{"compound": "amorphous In-Ga oxide (In:Ga = 1:5)", "system": "O atom (neighbours Ga at 1.85 Å (which has 4 O), Ga at 1.97 Å (5 O), In at 2.07 Å (4 O)), defect-free, quenched sample 7", "method": "r2SCAN", "remark": "not checked against measurements; a learned potential made the glass", "initial-state ΔBE(O 1s) vs. the O mean in the defect-free film [eV]": 0.29}
{"compound": "In-Zn-O in the amorphous phase (In:Zn at. ratio 1:3)", "system": "O atom (bonded to 4 Zn; 3.29 Å from the defect) at an O vacancy holding one H (charge +1; as H on metal; the missing O was bonded to 4 Zn; nearest metals Zn at 1.9 Å, Zn at 2.0 Å, Zn at 2.0 Å, Zn at 3.0 Å and Zn at 3.5 Å)", "method": "r2SCAN", "remark": "not checked against measurements; a learned potential made the glass; without the cell's charged background, about 0.2 eV higher per unit of positive charge; with the core hole its sign may differ", "initial-state ΔBE(O 1s) vs. the O mean in the defect-free film [eV]": -0.36, "initial-state contribution to the O 1s binding energy shift, referenced to the same atom with no defect present [eV]": 0.00}
{"compound": "a-In–Ga–Zn–O with cation ratio In:Ga:Zn = 3:2:1", "system": "O atom (bonded to 2 In and 2 Zn; 3.75 Å from the defect) at an O vacancy holding one H (charge +1; as H on metal; the missing O was bonded to 2 In, 1 Ga and 1 Zn; nearest metals Ga at 1.8 Å, Zn at 2.1 Å, In at 2.2 Å, In at 2.5 Å and In at 3.4 Å)", "method": "r2SCAN", "remark": "not checked against measurements; a learned potential made the glass; without the cell's charged background, about 0.2 eV higher per unit of positive charge; with the core hole its sign may differ", "initial-state ΔBE(O 1s) vs. the O mean in the defect-free film [eV]": 0.05, "initial-state contribution to the O 1s binding energy shift, referenced to the same atom with no defect present [eV]": 0.00}
{"compound": "In-Ga-O in the amorphous phase (In:Ga at. ratio 3:1)", "system": "O atom (bonded to 3 In; to 3 In and 1 Ga without the defect; 2.39 Å from the defect) at interstitial H (charge +1; as a hydroxyl; nearest metals Ga at 2.5 Å, In at 2.5 Å, In at 2.6 Å, In at 2.6 Å and In at 3.1 Å)", "method": "r2SCAN", "remark": "not checked against measurements; a learned potential made the glass; without the cell's charged background, about 0.2 eV higher per unit of positive charge; with the core hole its sign may differ", "initial-state ΔBE(O 1s) vs. the O mean in the defect-free film [eV]": -0.60, "initial-state contribution to the O 1s binding energy shift, referenced to the same atom with no defect present [eV]": -0.15}
{"compound": "Ga-Zn-O in the amorphous phase (Ga:Zn at. ratio 5:1)", "system": "O atom (bonded to 3 Ga; 2.84 Å from the defect) at interstitial H (charge -1; as a hydroxyl; nearest metals Ga at 2.5 Å, Ga at 2.8 Å, Ga at 2.8 Å, Ga at 2.8 Å and Zn at 3.2 Å)", "method": "r2SCAN", "remark": "not checked against measurements; a learned potential made the glass; metals trap two of the electrons; without the cell's charged background, about 0.2 eV higher per unit of positive charge; with the core hole its sign may differ", "initial-state ΔBE(O 1s) vs. the O mean in the defect-free film [eV]": 0.33, "initial-state contribution to the O 1s binding energy shift, referenced to the same atom with no defect present [eV]": -0.14}
{"compound": "In-Ga-O in the amorphous phase (In:Ga at. ratio 1:2)", "system": "O atom (bonded to 3 In; 2.92 Å from the defect) at an O vacancy holding one H (charge +1; as H on metal; the missing O was bonded to 3 Ga; nearest metals Ga at 1.7 Å, Ga at 1.9 Å, Ga at 2.2 Å, In at 3.2 Å and Ga at 3.7 Å)", "method": "r2SCAN", "remark": "not checked against measurements; a learned potential made the glass; includes a lasting rearrangement of the glass; without the cell's charged background, about 0.2 eV higher per unit of positive charge; with the core hole its sign may differ", "initial-state ΔBE(O 1s) vs. the O mean in the defect-free film [eV]": -0.02, "initial-state contribution to the O 1s binding energy shift, referenced to the same atom with no defect present [eV]": 0.28}
{"compound": "a-In–Ga–Zn–O with cation ratio In:Ga:Zn = 10:1:1", "system": "O atom (neighbours In at 2.15 Å (which has 5 O), In at 2.16 Å (5 O), In at 2.16 Å (4 O), In at 2.52 Å (5 O); 2.48 Å from the defect) at an O vacancy holding one H (charge -1; as H on metal; the missing O was bonded to 3 In and 1 Ga; nearest metals In at 1.8 Å, Ga at 1.9 Å, In at 2.4 Å, In at 2.8 Å and In at 3.4 Å)", "method": "r2SCAN", "remark": "not checked against measurements; a learned potential made the glass; it may ionize in a larger cell; metals trap two of the electrons, and in HSE06 such forms are almost never as stable as charge +1; without the cell's charged background, about 0.2 eV higher per unit of positive charge; with the core hole its sign may differ", "initial-state ΔBE(O 1s) vs. the O mean in the defect-free film [eV]": -0.07, "initial-state contribution to the O 1s binding energy shift, referenced to the same atom with no defect present [eV]": -0.38}
{"compound": "amorphous In-Ga oxide (In:Ga = 1:1)", "system": "O atom (bonded to 3 Ga; 3.78 Å from the defect) at interstitial H (charge +1; as a hydroxyl; nearest metals Ga at 2.4 Å, Ga at 2.4 Å, In at 2.8 Å, In at 2.9 Å and Ga at 3.0 Å)", "method": "r2SCAN", "remark": "not checked against measurements; a learned potential made the glass; includes a lasting rearrangement of the glass; without the cell's charged background, about 0.2 eV higher per unit of positive charge; with the core hole its sign may differ", "initial-state ΔBE(O 1s) vs. the O mean in the defect-free film [eV]": 0.55, "initial-state contribution to the O 1s binding energy shift, referenced to the same atom with no defect present [eV]": 0.20}